{"formula": "the reaction MoO2Cl2* → MoO2Cl* + Cl* on Mo(110)", "xc": "harmonic transition-state theory on RPBE//rev-vdW-DF2", "remark": "it probably has a faster way to split", "log10 k_fwd (s⁻¹) at 200 °C": 7.5, "log10 k_fwd (s⁻¹) at 300 °C": 8.4, "log10 k_fwd (s⁻¹) at 400 °C": 9.0, "base-10 logarithm of the per-site reverse rate constant in s⁻¹ at 300 °C and unit coverages": 4.2, "log10 of the reactive sticking coefficient at 300 °C": 0.0}
{"formula": "dissociation step *RhCl(CO) → *RhCl + *CO on O/Rh(111) with 7.9 O atoms per nm² already on the surface", "case": "A = 1.01 nm²", "xc": "harmonic transition-state theory on optB88-vdW//rev-vdW-DF2", "remark": "the same calculation in rev-vdW-DF2 missed its lab check on clean surfaces' barriers; the layer rearranges into a higher form than its reference, and a lower one may exist; the barrier may be too high, as the path starts above the reactants' lowest state; the search may have missed a lower arrangement of the layer", "log10 k_fwd (s⁻¹) at 200 °C": 1.9, "log10 k_fwd (s⁻¹) at 300 °C": 3.8, "log10 k_fwd (s⁻¹) at 400 °C": 5.1, "base-10 logarithm of the per-site reverse rate constant in s⁻¹ at 300 °C and unit coverages": 5.6}
{"formula": "the reaction SiFI3* → SiI3* + F* on Si-terminated Mo3Si(110)", "xc": "harmonic transition-state theory on r2SCAN+rVV10//rev-vdW-DF2", "remark": "the same calculation in rev-vdW-DF2 missed its lab check on barriers", "log10 k_fwd (s⁻¹) at 200 °C": -6.1, "log10 k_fwd (s⁻¹) at 300 °C": -2.7, "log10 k_fwd (s⁻¹) at 400 °C": -0.3, "base-10 logarithm of the per-site reverse rate constant in s⁻¹ at 300 °C and unit coverages": -2.8, "log10 of the reactive sticking coefficient at 300 °C": -0.7}
{"formula": "the reaction MoF6* + SiCl3* → MoF5* + SiCl3F* on Si-terminated tetragonal MoSi2(112)", "xc": "harmonic transition-state theory on optB88-vdW//rev-vdW-DF2", "remark": "the same calculation in rev-vdW-DF2 missed its lab check on barriers; the path may rise further; only an estimate, as no saddle converged; further bonds break past the saddle", "log10 k_fwd (s⁻¹ per site, unit coverages) at 200 °C": 4.1, "log10 k_fwd (s⁻¹ per site, unit coverages) at 300 °C": 5.3, "log10 k_fwd (s⁻¹ per site, unit coverages) at 400 °C": 6.1, "base-10 logarithm of the per-site reverse rate constant in s⁻¹ at 300 °C and unit coverages": 6.8}
{"formula": "reaction Cu(acac)2* → Cu(CH3C(O)CHC(CH2)O)(acac)* + H* on Al-terminated θ-CuAl2(001) precovered with 3.8 CH3 per nm²", "case": "1.83 nm² cell, acac: acetylacetonate", "xc": "harmonic transition-state theory on RPBE//rev-vdW-DF2", "remark": "the surface itself rearranges; it may split as it lands; the search may have missed a lower arrangement of the layer; may be too fast, as any rise to the separated fragments isn't counted", "log10 k_fwd (s⁻¹) at 200 °C": 1.6, "log10 k_fwd (s⁻¹) at 300 °C": 3.5, "log10 k_fwd (s⁻¹) at 400 °C": 4.8}
{"formula": "the reaction CH2CO* + O* → CHCO* + OH* on Ru(10-15)", "xc": "harmonic transition-state theory on rev-vdW-DF2", "remark": "this method missed its lab check on barriers; a lower path, on which other bonds change too, may exist", "log10 k_fwd (s⁻¹ per site, unit coverages) at 200 °C": -3.6, "log10 k_fwd (s⁻¹ per site, unit coverages) at 300 °C": -0.7, "log10 k_fwd (s⁻¹ per site, unit coverages) at 400 °C": 1.4, "base-10 logarithm of the per-site reverse rate constant in s⁻¹ at 300 °C and unit coverages": -1.4}
{"formula": "the reaction C2* → 2 C* on Al-terminated Al3Ta(110)", "xc": "harmonic transition-state theory on RPBE//rev-vdW-DF2", "remark": "a much lower path may exist", "log10 k_fwd (s⁻¹) at 200 °C": -11.8, "log10 k_fwd (s⁻¹) at 300 °C": -7.4, "log10 k_fwd (s⁻¹) at 400 °C": -4.4, "base-10 logarithm of the per-site reverse rate constant in s⁻¹ at 300 °C and unit coverages": 4.8}
{"formula": "the reaction CH3NH2* → CH3* + NH2* on Mo/N-terminated β-Mo2N(001)", "xc": "harmonic transition-state theory on rev-vdW-DF2", "remark": "this method missed its lab check on barriers", "log10 k_fwd (s⁻¹) at 200 °C": -7.4, "log10 k_fwd (s⁻¹) at 300 °C": -3.7, "log10 k_fwd (s⁻¹) at 400 °C": -1.1, "base-10 logarithm of the per-site reverse rate constant in s⁻¹ at 300 °C and unit coverages": -8.5, "log10 of the reactive sticking coefficient at 300 °C": -8.2}
{"formula": "*WCl5 → *WCl4 + *Cl over W(110)", "xc": "harmonic transition-state theory on r2SCAN+rVV10//rev-vdW-DF2", "remark": "the same calculation in rev-vdW-DF2 missed its lab check on barriers; it probably has a faster way to split", "log10 k_fwd (s⁻¹) at 200 °C": 12.1, "log10 k_fwd (s⁻¹) at 300 °C": 12.2, "log10 k_fwd (s⁻¹) at 400 °C": 12.3, "base-10 logarithm of the per-site reverse rate constant in s⁻¹ at 300 °C and unit coverages": 4.0, "log10 of the reactive sticking coefficient at 300 °C": 0.0}
{"formula": "elementary step SiHBr2* + * → SiHBr* + Br* on tetragonal WSi2(112) with Si termination", "xc": "harmonic transition-state theory on r2SCAN+rVV10//rev-vdW-DF2", "remark": "the same calculation in rev-vdW-DF2 missed its lab check on barriers; no saddle, as the path falls straight to the products", "log10 k_fwd (s⁻¹) at 200 °C": 13.0, "log10 k_fwd (s⁻¹) at 300 °C": 13.1, "log10 k_fwd (s⁻¹) at 400 °C": 13.1}
{"formula": "Langmuir–Hinshelwood step RuF4(ad) + Al(CH3CH(CH2)CH3)3F(ad) → Ru(CH3CH(CH2)CH3)F4(ad) + Al(CH3CH(CH2)CH3)2F(ad) on Al-terminated RuAl(100)", "xc": "harmonic transition-state theory on rev-vdW-DF2", "remark": "this method missed its lab check on barriers; the barrier may be too low, as DFT didn't follow the whole path", "log10 k_fwd (s⁻¹ per site, unit coverages) at 200 °C": 0.4, "log10 k_fwd (s⁻¹ per site, unit coverages) at 300 °C": 2.5, "log10 k_fwd (s⁻¹ per site, unit coverages) at 400 °C": 4.0, "base-10 logarithm of the per-site reverse rate constant in s⁻¹ at 300 °C and unit coverages": 3.4}
{"formula": "elementary step Ta(cyclo[CCHCHCHCH])* → Ta* + cyclo[CCHCHCHCH]* over TaSi2(10-12) with Si termination", "xc": "harmonic transition-state theory on r2SCAN+rVV10//rev-vdW-DF2", "remark": "the same calculation in rev-vdW-DF2 missed its lab check on barriers", "log10 k_fwd (s⁻¹) at 200 °C": -22.2, "log10 k_fwd (s⁻¹) at 300 °C": -15.9, "log10 k_fwd (s⁻¹) at 400 °C": -11.5, "base-10 logarithm of the per-site reverse rate constant in s⁻¹ at 300 °C and unit coverages": 2.3}
{"formula": "SiH3OC(CH3)(CHC(CH3)(O))* → acac* + SiH3* on the Si-terminated CoSi2(111) surface", "case": "acac: acetylacetonate", "xc": "harmonic transition-state theory on RPBE//rev-vdW-DF2", "remark": "a lower, chelated state may have been missed; the reactant is unbound in this method, so this means little", "log10 k_fwd (s⁻¹) at 200 °C": 9.8, "log10 k_fwd (s⁻¹) at 300 °C": 10.5, "log10 k_fwd (s⁻¹) at 400 °C": 11.1}
{"formula": "CNC(a) → CN(a) + C(a) on the cobalt (0001) surface", "xc": "harmonic transition-state theory on r2SCAN+rVV10//rev-vdW-DF2", "remark": "the same calculation in rev-vdW-DF2 missed its lab check on barriers", "log10 k_fwd (s⁻¹) at 200 °C": 8.7, "log10 k_fwd (s⁻¹) at 300 °C": 9.6, "log10 k_fwd (s⁻¹) at 400 °C": 10.2, "base-10 logarithm of the per-site reverse rate constant in s⁻¹ at 300 °C and unit coverages": 2.8}
{"formula": "the reaction PO* → O* + P* on Al/Sc-terminated Al3Sc(111)", "xc": "harmonic transition-state theory on r2SCAN+rVV10//rev-vdW-DF2", "remark": "the same calculation in rev-vdW-DF2 missed its lab check on barriers; the saddle has no imaginary mode on a rigid slab", "log10 k_fwd (s⁻¹) at 200 °C": 9.9, "log10 k_fwd (s⁻¹) at 300 °C": 10.5, "log10 k_fwd (s⁻¹) at 400 °C": 10.9, "base-10 logarithm of the per-site reverse rate constant in s⁻¹ at 300 °C and unit coverages": -10.2}
{"formula": "reaction Ti(cyclo[CCHCHCHCHCH])(C6H6)* → Ti(C6H6)* + cyclo[CCHCHCHCHCH]* on Al-terminated γ-TiAl(110)", "xc": "harmonic transition-state theory on r2SCAN+rVV10//rev-vdW-DF2", "remark": "the same calculation in rev-vdW-DF2 missed its lab check on barriers; the program warned about an electronic state; the slab's lower magnetic state isn't used", "log10 k_fwd (s⁻¹) at 200 °C": 10.4, "log10 k_fwd (s⁻¹) at 300 °C": 10.8, "log10 k_fwd (s⁻¹) at 400 °C": 11.1}